With SevenNet-0 (machine-learned potential), we obtain for HfTi2SnC4 (hafnium titanium tin carbide) [P3m1] a formation enthalpy of -0.01 eV/atom. Calculations on BaPtS6 (barium platinum sulfide) [P-1] with GGA-PBEsol yield a formation enthalpy of -0.62 eV/atom. Calculations on Nb4Se3S [P-6m2] with GGA-PBEsol yield a formation enthalpy of -0.80 eV/atom. Calculations on intermetallic Ta2W7 [P-3m1] with MACE-MPA-0 (machine-learned potential) yield a formation enthalpy of -0.08 eV/atom. Calculations on SrPtAs2O8 [C2/m] with r²SCAN yield a formation enthalpy of -1.56 eV/atom. Calculations on intermetallic Ti2MoAl [P4/mmm] with RPA@r2SCAN yield a formation enthalpy of -0.31 eV/atom. With r2SCAN+D3(BJ)+SOC, we obtain for CsKAgSb (cesium potassium silver antimonide) [P2_1/m] a formation enthalpy of -0.49 eV/atom. Calculations on Pb2Si3C3 [Pm] with r²SCAN yield a formation enthalpy of 0.33 eV/atom.